## GdB2/β-Ga2O3 (-201) interface
DFT-r2SCAN results
interface energy per unit area: -2.90 J m⁻²

## MgS0.5625Se0.1875Te0.25/Cd0.9375Mg0.0625S0.9375Te0.0625 heterojunction, coherently strained to (001)-oriented InP
HSE06 with spin–orbit coupling results
conduction-band offset (Cd0.9375Mg0.0625S0.9375Te0.0625 minus MgS0.5625Se0.1875Te0.25): -1.354 eV
valence-band offset (MgS0.5625Se0.1875Te0.25 minus Cd0.9375Mg0.0625S0.9375Te0.0625): 0.188 eV
computed energy gap of MgS0.5625Se0.1875Te0.25: 3.049 eV
computed energy gap of Cd0.9375Mg0.0625S0.9375Te0.0625: 1.883 eV

## ZnSnAs2 (100) covered by ZnSnP2 (100), lattice match 2
r2SCAN+rVV10 results
closest atomic contact across the interface: 2.33 angstrom

## SrSnO3/Ba0.5Ca0.5Sn0.25Ti0.75O3 heterojunction, coherently strained to (001)-oriented KTaO3
a dielectric-dependent hybrid with spin–orbit coupling results
valence-band offset (SrSnO3 minus Ba0.5Ca0.5Sn0.25Ti0.75O3): -0.574 eV
computed energy gap of SrSnO3: 4.530 eV
computed energy gap of Ba0.5Ca0.5Sn0.25Ti0.75O3: 3.659 eV